compound & symmetry & theory & electric field gradient V$_{zz}$ at O [×10²¹ V/m²] & asymmetry parameter η of the O EFG tensor & O quadrupolar coupling magnitude [MHz] & maximum oxygen nuclear quadrupole resonance (NQR) frequency [MHz] & electric field gradient V$_{zz}$ at Cl [×10²¹ V/m²] & asymmetry parameter η of the Cl EFG tensor \\
\hline
triclinic C$_{14}$H$_{11}$ClN$_2$O & #2 & r²SCAN+rVV10 & 16.7 & 0.91 & 10.3 & 2.77 & 34.9 & 0.13 \\